Computed values

RbHBrI in Pm (on the lattice of CsHBrI) was studied in LDA, where its mean electronic relative permittivity equals 2.679 and its long-wavelength refractive index (mean over directions) equals 1.637.
GaB2N2P in I-4m2 was studied in PBEsol (remark: doubtful), where its mean electronic relative permittivity equals 7.635 and its long-wavelength refractive index (mean over directions) equals 2.763.
FrGaO2 in I-42d (under biaxial strain of -3.6% in the (001) plane) was studied in r2SCAN+D3(BJ)-ATM, where its mean electronic relative permittivity equals 3.539, its long-wavelength refractive index (mean over directions) equals 1.881 and its birefringence (extraordinary less ordinary index) equals 0.003.
PbHfO3 in Cm was studied in r2SCAN, where its mean electronic relative permittivity equals 5.426 and its long-wavelength refractive index (mean over directions) equals 2.329.
Within PBEsol, antifluorite Mg2C (under biaxial strain of +3% in the (001) plane) (remark: doubtful) is found to have a mean electronic relative permittivity of 9.559 and a long-wavelength refractive index (mean over directions) of 3.092.
Li2SnF6 in P-31m was studied in LDA, where its mean electronic relative permittivity equals 2.232, its long-wavelength refractive index (mean over directions) equals 1.494 and its birefringence (extraordinary less ordinary index) equals 0.003.
Experiment gives MgS (B1, Fm-3m) a refractive index of 2.271 (at 589 nm). Experiment gives MgS (rock-salt, Fm-3m) an electronic permittivity of 5.11. MgS in F-43m was studied in SOGGA11, where its mean electronic relative permittivity equals 4.105, its long-wavelength refractive index (mean over directions) equals 2.026 and its birefringence (extraordinary less ordinary index) equals 0.000.
Within r2SCAN+D3(BJ), Ga2S2Te in Cc is found to have a mean electronic relative permittivity of 6.466 and a long-wavelength refractive index (mean over directions) of 2.543.